DFT results

Ru hopping between interstitial positions in zinc-blende indium phosphide (q = 0, unpaired electrons: 2) was studied in RPA+ on HSE06's orbitals, where its migration barrier (in all three dimensions) equals 0.51 eV.